Simulation summary

cubic zinc telluride in No. 216 (using the r2SCAN-rVV10 relaxed structure) was studied in HISS, where its computed Eg (direct) equals 2.70 eV. Experiment gives it a band gap of 2.26 eV (bulk). Within B3LYP, monazite-type strontium selenate (single point on the r2SCAN geometry) is found to have a computed Eg (direct) of 6.19 eV. Within HSEsol, wurtzite zinc oxide is found to have a computed Eg (direct) of 2.47 eV. When ZnO (P63mc) is measured, the band gap is 3.2 eV (wurtzite). Cs2AgBiCl6 double perovskite in Fm-3m (on the r2SCAN+rVV10 structure) was studied in mBJ, where its computed Eg (direct) equals 3.63 eV. monoclinic Pb3Bi(PO4)3 in No. 9 (single point on the r2SCAN geometry) was studied in G₀W₀@HSE06, where its computed Eg (direct) equals 6.43 eV. SbSeI in Pnma was studied in OFR2, where its computed Eg (direct) equals 1.50 eV. Cs2CuCl4 in Pnma was studied in revTPSS, where its computed Eg (direct) equals 0.69 eV. rhombohedral cesium germanium chloride in No. 160 (using the r2SCAN-rVV10 relaxed structure) was studied in G₀W₀@r²SCAN, plus r²SCAN's shift by spin-orbit coupling, where its computed Eg (direct) equals 3.30 eV. zinc-blende copper(I) bromide was studied in PBE0, where its computed Eg (direct) equals 2.84 eV. As measured, it has a band gap of 3.07 eV (zincblende, 4 K, two-photon absorption). Within HSEsol, brown phase BaNd2CuO5 (remark: 4f levels left out) is found to have a computed Eg (direct) of 3.71 eV. Within QSGW, Mg3Sb2 in P-3m1 (on the r2SCAN+rVV10 structure) is found to have a computed Eg (direct) of 2.23 eV. Within r²SCAN0, monoclinic calcium metavanadate in No. 12 (single point on the r2SCAN geometry) is found to have a computed Eg (direct) of 5.58 eV. Within HSEsol, trigonal lead germanate in No. 143 is found to have a computed Eg (direct) of 3.56 eV. Experiment gives Pb5Ge3O11 (P3) a band gap of 3.2 eV (single crystal, approximate). Within PBE0, cubic carbon in No. 227 is found to have a computed Eg (direct) of 7.76 eV. In the lab, it shows a smallest direct gap of 7.4 eV (diamond, single crystal, 300 K, type IIa, optical). Within mTASK, Cs2Hg3I8 in Cm (on the r2SCAN+rVV10 structure) is found to have a computed Eg (direct) of 2.74 eV. orthorhombic silver chromate (single point on the r2SCAN geometry) was studied in G₀W₀@HSE06, where its computed Eg (direct) equals 2.73 eV.